DFT results

1. Rb2Al4SnTe8 in C2: DFT-r2SCAN atomic volume 34.5 Å^3/atom